DFT results

DFT-PBEsol run on α-cristobalite SiO2(101) with 4.9 single silanols per nm², band of the bend of OH bonded to Hf (mixed with the bend of OH bonded to Hf and Si; Hf-O stretch of OH bonded to Hf; the lower in wavenumber of 2 such; one mode per cell) at the reacting site after the step Hf-O-H* + SiMe3(NMe2) → Hf-O-SiMe3* + HNMe2 (earlier: HfCl4 binds at O-H and loses Cl as HCl, then H2O replaces the grafted group's Cl with OH, releasing HCl (three times)), 1.6 nm² cell (remark: not checked against measurements; another conformer than in r2SCAN+rVV10; a dipole slope is far from the other methods'; the product may have lower forms; less sure, as it couples to atoms that were held; rough, from few k-points) finished: infrared intensity (per cell, summed over both in-plane directions) = 110 km/mol